Simulation summary

* hexagonal MnFeGe in P6$_{3}$/mmc: LAK density of states within about 0.2 eV of the Fermi level 0.958 states/eV per atom, spin polarisation near the Fermi level -67.48 %, largest spin moment on one atom 3.338 μB